First-principles data

At the one-shot HSE06 on r²SCAN+rVV10 orbitals and geometries level, a free-standing Hf0.5Zr0.5O2 slab (parent phase: monoclinic P21/c, orientation: (111), cation layers: 5) (alternating Hf/Zr layers, coverage of 3 HCl per 49 Å² surface cell on each side) (remark: not checked against measurements; sensitive to the arrangement of H) shows a ΔIP vs. bare film (bulk VBM reference, mean of both surfaces) of 1.77 eV. According to one-shot HSE06 on r²SCAN+rVV10 orbitals and geometries, a free-standing (011) film of 8 cation layers cut from polar orthorhombic (Pca21) HfO2 (polar axis c, with 3 × (O replaced by NH) on each face per 37 Å² cell) (remark: not checked against measurements; the bare film is only metastable; it may have no barrier to the lower form; sensitive to the arrangement of H; only metastable) has a ΔIP vs. bare film (bulk VBM reference, mean of both surfaces) of -1.00 eV. At the one-shot HSE06 on r²SCAN+rVV10 orbitals and geometries level, the 4-cation-layer rutile (P42/mnm) SnO2(110) slab in vacuum (2×1 surface unit cell, area 43 Å², HF adsorbed on both sides, 4 on each) (remark: not checked against measurements; some molecules are loosely bound and turn easily; sensitive to the arrangement of H) shows a ΔIP vs. bare film (bulk VBM reference, mean of both surfaces) of 0.57 eV. At the r²SCAN+rVV10 level, a free-standing (001) film of 6 cation layers cut from tetragonal (P42/nmc) ZrO2 (indexed on a 3.6 × 3.6 × 5.2 Å cell, with 4 H2O taken up on each face per 26 Å² cell) (remark: not checked against measurements; the bare film is only metastable; it may have no barrier to the lower form; some molecules are loosely bound and turn easily; sensitive to the arrangement of H; only metastable) shows a ΔIP vs. bare film (bulk VBM reference, mean of both surfaces) of -0.59 eV.